AlN in the flat-layer P6_3/mmc-type hexagonal structure (planarity imposed), with Zn on 8.33% and Hf on 8.33% of cation sites, Al40Zn4Hf4N48 SQS supercell, one configuration, coherent with wurtzite (0001) at -3% biaxial strain | DFT (PBEsol) (remark: not checked against measurements) | energy difference from the wurtzite film, E − E_film(wurtzite): 552.9 meV per formula unit
planar-constrained hexagonal h-GaN with 16.7% of the cations replaced by In, Ga40In8N48 SQS supercell, one configuration, coherent with wurtzite (0001) at -1% biaxial strain | DFT (r2SCAN) (remark: not checked against measurements) | energy difference from the wurtzite film, E − E_film(wurtzite): 585.8 meV per formula unit
layered hexagonal (held flat) ZnO with Ca on 8.33% of the cation sites, clamped to the wurtzite phase's (0001) plane at -2% biaxial strain, one quasi-random Zn44Ca4O48 cell | r²SCAN+rVV10 (remark: not checked against measurements) | energy difference from the wurtzite film, E − E_film(wurtzite): 315.5 meV per formula unit
AlN in the flat-layer P6_3/mmc-type hexagonal structure (planarity imposed), with Mg on 8.33% and Si on 8.33% of cation sites, Al40Mg4Si4N48 SQS supercell, one configuration, coherent with wurtzite (0001) at 0% biaxial strain | DFT (LDA) (remark: not checked against measurements) | energy difference from the wurtzite film, E − E_film(wurtzite): 387.7 meV per formula unit
AlN in the flat-layer P6_3/mmc-type hexagonal structure (planarity imposed), with Zn on 16.7% and Zr on 16.7% of cation sites, Al32Zn8Zr8N48 SQS supercell, one configuration, coherent with wurtzite (0001) at +3% biaxial strain | HSE06 on r²SCAN+rVV10 geometries (remark: not checked against measurements) | energy difference from the wurtzite film, E − E_film(wurtzite): 150.3 meV per formula unit
layered hexagonal (held flat) AlN with Zn on 8.33% of the cation sites and Zr on 8.33% of the cation sites, clamped to the wurtzite phase's (0001) plane at +3% biaxial strain, one quasi-random Al40Zn4Zr4N48 cell | DFT (LDA) (remark: not checked against measurements) | energy difference from the wurtzite film, E − E_film(wurtzite): 141.6 meV per formula unit
AlN in the flat-layer P6_3/mmc-type hexagonal structure (planarity imposed), with Ca on 16.7% and Si on 16.7% of cation sites, Al32Ca8Si8N48 SQS supercell, one configuration, coherent with wurtzite (0001) at +1% biaxial strain | DFT (PBEsol) (remark: not checked against measurements) | energy difference from the wurtzite film, E − E_film(wurtzite): 377.7 meV per formula unit
AlN in the flat-layer P6_3/mmc-type hexagonal structure (planarity imposed), with Mg on 16.7% and Hf on 16.7% of cation sites, Al32Mg8Hf8N48 SQS supercell, one configuration, coherent with wurtzite (0001) at -1% biaxial strain | DFT (r2SCAN) (remark: not checked against measurements) | energy difference from the wurtzite film, E − E_film(wurtzite): 331.5 meV per formula unit
GaN in the flat-layer P6_3/mmc-type hexagonal structure (planarity imposed), with Mg on 8.33% and Si on 8.33% of cation sites, Ga40Mg4Si4N48 SQS supercell, one configuration, coherent with wurtzite (0001) at 0% biaxial strain | DFT (r2SCAN) (remark: not checked against measurements) | energy difference from the wurtzite film, E − E_film(wurtzite): 538.5 meV per formula unit
layered hexagonal (held flat) AlN with Ca on 16.7% of the cation sites and Hf on 16.7% of the cation sites, clamped to the wurtzite phase's (0001) plane at +3% biaxial strain, one quasi-random Al32Ca8Hf8N48 cell | DFT (r2SCAN) (remark: not checked against measurements) | energy difference from the wurtzite film, E − E_film(wurtzite): 159.6 meV per formula unit
vacancy-compensated Si-doped AlN in the layered hexagonal phase, kept flat, with 6.25% Si and 2.08% vacancies per cation site, Al44Si3N48 SQS supercell, one configuration, coherent with wurtzite (0001) at +2% biaxial strain | DFT (LDA) (remark: not checked against measurements) | energy difference from the wurtzite film, E − E_film(wurtzite): 238.3 meV per formula unit
planar-constrained hexagonal h-AlN with 8.33% of the cations replaced by Y, Al44Y4N48 SQS supercell, one configuration, coherent with wurtzite (0001) at 0% biaxial strain | DFT (PBEsol) (remark: not checked against measurements) | energy difference from the wurtzite film, E − E_film(wurtzite): 366.5 meV per formula unit